Task: estimate the GGA-PBE result for the (0001) facet of Ru3Ga [P63/mmc, hexagonal] (10.8 Å thick layer) (remark: doubtful: it includes the strain energy of another functional's geometry).
Answer: surface energy 1.5 J/m2

Q: What does GGA-PBEsol give for the (010) facet of Ba2SrSi6 [C2/m, monoclinic] (8.0 Å thick layer)?
A: The work function is 3.3 eV.